WGeSi [I4mm] by PBEsol → density of states within about 0.2 eV of the Fermi level 0.156 states/eV per atom, mean Fermi velocity 5.041 10⁵ m/s
ordered In0.75Ga0.25P [I-43m] by PET-MAD-S 1.6 (machine-learned potential) (remark: without LO-TO splitting) → highest zone-center phonon 315 cm⁻¹